Y$_3$Ni$_3$Zn$_2$N$_2$ (space group R$\bar{3}$m) | r²SCAN | formation energy -0.45 eV/atom
Ru$_3$PtNi$_2$ (space group P3m1) | MS-PBEl (remark: doubtful: it includes the strain energy of another functional's geometry) | formation energy 0.05 eV/atom
Rh$_4$Zn$_3$P (space group I4/mmm) | GGA-PBEsol | formation energy -0.50 eV/atom
RbK4CuAs2 (space group No. 166) | HSE | formation energy -0.39 eV/atom
Bi$_4$Se$_3$ (space group C2/m) | optB86b-vdW (remark: doubtful: it includes the strain energy of another functional's geometry) | formation energy -0.26 eV/atom
Hf$_2$AlSi$_2$ (space group Immm) | RPA@r2SCAN | formation energy -0.57 eV/atom
Y2SiWO8 (space group I-4) | r²SCAN | formation energy -3.27 eV/atom
Ca$_2$TiO$_3$F$_2$ (space group P4/nmm) | HSE | formation energy -3.53 eV/atom
LaCeCu$_2$Si$_2$ (space group P$\bar{6}$m2) | GGA-PBEsol | formation energy -0.58 eV/atom
Cu$_2$CdO$_4$ (space group I4$_1$/a) | MACE-MPA-0 (machine-learned potential) | formation energy -0.82 eV/atom
Ag$_2$HgSnS$_2$Se$_2$ (space group P1), P1-ordered, unlike-pair fraction 50% | GGA-PBEsol | formation energy -0.18 eV/atom
SbAs$_3$S$_4$Te$_2$ (space group Cm) | HSE | formation energy 0.00 eV/atom